- monoclinic hafnium oxide (P21/c), indium–sulfur complex (In_Hf–S_O), charge 0, spin 1/2, on the O site with 3 Hf at a mean 2.08 Å, about C1 symmetry, nucleus: O with 3 Hf at 2.08 to 2.14 Å, 2.99 Å from the atom with the most spin: PBEsol on HSE06 geometries (remark: this charge is never the stable one) isotropic ¹⁷O hyperfine coupling a -5.20 MHz, axial ¹⁷O hyperfine coupling b (A∥ = a + 2b) -4.52 MHz, quadrupole coupling eQVzz/h of ¹⁷O 1.56 MHz, net spin on the atom (in its Voronoi cell) 0.032 electrons
- alpha-quartz GeO2 (P3121), Al on Ge's site next to Y on Ge's site, charge -1, spin 1/2, about C1 symmetry, nucleus: O with 1 Al at 1.72 Å and 1 Ge at 1.72 Å, 2.63 Å from the atom with the most spin: DD-PBE0 on HSE06 geometries isotropic ¹⁷O hyperfine coupling a -0.85 MHz, axial ¹⁷O hyperfine coupling b (A∥ = a + 2b) -5.65 MHz, quadrupole coupling eQVzz/h of ¹⁷O -6.35 MHz, net spin on the atom (in its Voronoi cell) 0.028 electrons
- monoclinic zirconia (P21/c), hafnium–oxygen complex (Hf_Zr–O_i), charge +1, spin 1/2, about C1 symmetry, nucleus: O with 1 Hf at 2.05 Å, 2 Zr at 2.09 to 2.15 Å and 1 O at 2.32 Å, 2.32 Å from the atom with the most spin: HSE06 (remark: this charge is never the stable one) isotropic ¹⁷O hyperfine coupling a -20.8 MHz, axial ¹⁷O hyperfine coupling b (A∥ = a + 2b) -16.0 MHz, quadrupole coupling eQVzz/h of ¹⁷O 1.10 MHz, field-gradient asymmetry η 0.18, net spin on the atom (in its Voronoi cell) 0.092 electrons, net s spin on the atom (in its PAW sphere) 0.003 electrons
- rutile titanium dioxide (P42/mnm), iridium-for-titanium substitution (Ir_Ti), charge +3, spin 1, about D2h symmetry, nucleus: O with 3 Ti at 1.94 to 2.00 Å, 4.56 Å from the atom with the most spin, mean of 8 alike: HSE06 (remark: the ground state is unsure) isotropic ¹⁷O hyperfine coupling a -0.30 MHz, axial ¹⁷O hyperfine coupling b (A∥ = a + 2b) -0.52 MHz, net spin on the atom (in its Voronoi cell) 0.005 electrons, net p spin on the atom (in its PAW sphere) 0.005 electrons
- cubic yttrium oxide (Ia-3), silicon–vacancy complex (Si_Y–V_O), charge 0, spin 1/2, on the Y site with 6 O at a mean 2.28 Å, about C1 symmetry, nucleus: O with 4 Y at 2.24 to 2.31 Å, 3.48 Å from the atom with the most spin: r2SCAN on HSE06 geometries (remark: this charge is never the stable one; in a test radical the isotropic part was over 25% off the all-electron value) isotropic ¹⁷O hyperfine coupling a -12.6 MHz, axial ¹⁷O hyperfine coupling b (A∥ = a + 2b) -3.21 MHz
- ordered Hf0.5Zr0.5O2 (Pc), scandium–silicon complex (Sc_Hf–Si_Hf), polar orthorhombic phase, Hf and Zr in alternate (001) planes, charge 0, spin 1/2, about C1 symmetry, nucleus: O with 1 Si at 1.88 Å, 1 Hf at 2.10 Å and 1 Zr at 2.24 Å, 2.21 Å from the atom with the most spin: r2SCAN on HSE06 geometries (remark: a lower, rearranged state exists; in a test radical the isotropic part was over 25% off the all-electron value) isotropic ¹⁷O hyperfine coupling a -64.2 MHz, axial ¹⁷O hyperfine coupling b (A∥ = a + 2b) -44.3 MHz
- β-Ga2O3 (C2/m), Mo on Ga's site, charge +2, spin 1/2, on the Ga site with 6 O at a mean 2.00 Å, about Cs symmetry, nucleus: O with 1 Mo at 1.91 Å and 2 Ga at 1.93 Å, 1.91 Å from the atom with the most spin: PBEsol on HSE06 geometries isotropic ¹⁷O hyperfine coupling a 2.24 MHz, axial ¹⁷O hyperfine coupling b (A∥ = a + 2b) 1.81 MHz, quadrupole coupling eQVzz/h of ¹⁷O 3.54 MHz, net spin on the atom (in its Voronoi cell) -0.009 electrons
- alpha-quartz SiO2 (P3221), C on Si's site next to interstitial Li, charge 0, spin 1/2, about C1 symmetry, nucleus: O with 1 C at 1.32 Å and 1 Si at 1.61 Å, 1.32 Å from the atom with the most spin: PBEsol on HSE06 geometries isotropic ¹⁷O hyperfine coupling a -50.5 MHz, axial ¹⁷O hyperfine coupling b (A∥ = a + 2b) -16.6 MHz, quadrupole coupling eQVzz/h of ¹⁷O -9.92 MHz, net spin on the atom (in its Voronoi cell) 0.103 electrons